DFT results

Task: estimate the DFT-r2SCAN result for SnIn(010) (C2/m) (film thickness 11.8 Å).
Answer: work function φ 3.94 eV

Task: estimate the DFT-PBEsol result for a (111)-oriented film of Ni3Fe (approximately 8 Å thick).
Answer: electronic DOS in a window of about ±0.2 eV centered on the Fermi energy 0.818 states/eV per atom and largest local spin magnetic moment μ_spin 2.912 μB

Task: estimate the DFT-PBEsol result for a neutral Y vacancy in YB6 (Pm-3m) (28-atom cell).
Answer: electronic DOS in a window of about ±0.4 eV centered on the Fermi energy 0.062 states/eV per atom

Task: estimate the DFT-PBEsol result for La2GaAlO6(100) (I4/m) (film thickness 5.4 Å).
Answer: VBM depth below vacuum 5.82 eV

Task: estimate the DFT-PBE result for cinnabar-type HgTe(10-10) (film thickness 15.1 Å).
Answer: VBM depth below vacuum 5.16 eV
When HgTe (F-43m) is measured, the ionisation energy is 5.5 eV (photoelectric threshold).

Q: What does DFT-r2SCAN give for a neutral Se interstitial in rock-salt PbSe (Fm-3m) (32-atom cell, Pb-rich) (remark: doubtful)?
A: The E_form is 3.38 eV.

Q: What does SevenNet-l3i5 (machine-learned potential) give for a Hg substitutional on Cu (Hg_Cu) in CaCuP (P63/mmc) (1 of 8 replaced)?
A: The substitutional energy is 1.17 eV.

Task: estimate the PET-OMAD-S (machine-learned potential) result for TaWS4 (Cm) (remark: doubtful: it includes the strain energy of another functional's geometry).
Answer: ΔHf -1.02 eV atom⁻¹

Task: estimate the DFT-HSE06 result for Hg2SSe(11-20) (P3m1) (film thickness 8.5 Å).
Answer: VBM depth below vacuum 6.07 eV

Q: What does SevenNet-0 (machine-learned potential) give for HfNi3(0001) (P63/mmc) (film thickness 12.9 Å)?
A: The surface energy is 1.71 J/m².

Q: What does PBE+D2 give for InAl6(100) (C2/m) (film thickness 9.4 Å)?
A: The work function φ is 4.07 eV.

Q: What does RPBE give for Co2C(001) (Pnnm) (film thickness 7.1 Å)?
A: The work function φ is 4.45 eV.